Simulation summary

r²SCAN run on DyWB4 in Pbam finished: C11 = 512 GPa, C12 = 88.9 GPa, C13 = 105 GPa, C22 = 508 GPa, C23 = 115 GPa, C33 = 450 GPa
r²SCAN run on orthorhombic Sc-Pd-Pt compound Sc6PdPt5 in Cmmm finished: C11 = 211 GPa, C12 = 102 GPa, C13 = 124 GPa, C22 = 200 GPa, C23 = 123 GPa, C33 = 189 GPa